Computed values

With RPBE ΔSCF on r2SCAN+rVV10 geometries, we obtain for a surface Ta atom (bonded to 5 N, and to F of the adsorbate; 0.5 Å below the adsorbate-free surface's top heavy atom) beside adsorbed atomic F on clean cubic TaN(100) in a distorted geometry (adsorption density 0.65 nm⁻²) (remark: its lab check passed, but had no case like this; the thin slab distorts; the surface is metastable, as it has a lower form; the slab is probably too thin, so it may be 0.4 eV off) a Ta 4f7/2 binding energy shift relative to the substrate peak of 0.23 eV.